Simulation summary

Formula, Symmetry, Theory, Result
CaSc5S6, C2/m, r²SCAN, imaginary part of the interband dielectric function at 0.5 eV 64; imaginary part of the interband dielectric function at 0.75 eV 12; imaginary part of the interband dielectric function at 1 eV 4.6; imaginary part of the interband dielectric function at 1.25 eV 2.5; imaginary part of the interband dielectric function at 1.5 eV 1.8; imaginary part of the interband dielectric function at 2 eV 1.6
Pt7In3, C2/m, r²SCAN, "optical dielectric constant (real part, 633 nm) -3.1; imaginary permittivity ε″ at 633 nm 30"